First-principles data

LDA predicts that ZrS2I2 [P-1] has a mean electron effective mass of 1.64 electron masses.